{"compound": "TiSiCO6", "space_group": "P2", "method": "DFT-PBEsol", "remark": "doubtful: the cell and its end members may not have kept one structure", "E_mix (ref. TiSi₂O₆ and TiC₂O₆, both C222) [meV per atom]": -1.690}